Simulation summary

PdCrO4 in Cmcm, #63
functional: r2SCAN+rVV10
formation enthalpy: -1.3 eV per atom